First-principles data

[r2SCAN+rVV10] RhY6Sb2 (11-20) surface [P-62m], top layer 2 Y, then RhSb2: work function Φ = 3.0 eV
[r²SCAN] Ti5In2N3 (0001) surface [R-3m], top layer Ti, then N: work function Φ = 4.8 eV
[r²SCAN] SnCuNd3S7 (0001) surface [P6_3], top layer half a layer of S, then S: work function Φ = 5.6 eV
[r²SCAN] BaNiCuAs2 [I-4m2], (103) surface, ending in Cu over As: work function Φ = 3.6 eV
[r²SCAN] Al5InSr3Ba2 (0001) surface [P-6m2], top layer half a layer of SrIn, then Ba: work function Φ = 2.8 eV
[r²SCAN] Cr2AgS4 (111) surface [Fd-3m], top layer Ag, then 3 S: work function Φ = 5.7 eV
[r²SCAN] YAuGe [P63mc], (10-12) surface, ending in half a plane of Au over Ge and 2 Y: work function Φ = 3.5 eV
[r²SCAN] Zn3Pt2MgLa2 (010) surface [Cm], top layer Zn3Pt2MgLa2, then Zn3Pt2MgLa2: work function Φ = 3.3 eV
[r²SCAN] Ga7Pd3 (110) surface [Im-3m], top layer half a layer of Ga, then Pd: work function Φ = 4.3 eV
[r²SCAN] ZrErSb (110) surface [I4/mmm], top layer ErSb, then Zr: work function Φ = 3.5 eV
[r²SCAN] FePrGe3 (110) surface [I4mm], top layer PrFeGe, then 2 Ge: work function Φ = 3.6 eV
[r²SCAN] Hf3Mn2Ga6 [Pmmn], (011) surface, ending in Ga over HfGa: work function Φ = 4.5 eV